1. Sr2ZrSn(BO3)4 [R-3]: r2SCAN electron polaron level below the CBM 2.56 eV, self-trapping energy of the electron polaron 0.83 eV, self-trapping energy of a metal- or metalloid-centered electron polaron 0.83 eV
2. scheelite-type BaMoO₄: r2SCAN electron polaron level below the CBM 1.95 eV, self-trapping energy of the electron polaron 0.88 eV, self-trapping energy of a metal- or metalloid-centered electron polaron 0.88 eV
3. BaV₂O₆ [#21]: r2SCAN electron polaron level below the CBM 1.60 eV, self-trapping energy of the electron polaron 0.64 eV, self-trapping energy of a metal- or metalloid-centered electron polaron 0.64 eV
4. orthorhombic InVO₄: r2SCAN electron polaron level below the CBM 1.41 eV, self-trapping energy of the electron polaron 0.50 eV, self-trapping energy of a metal- or metalloid-centered electron polaron 0.50 eV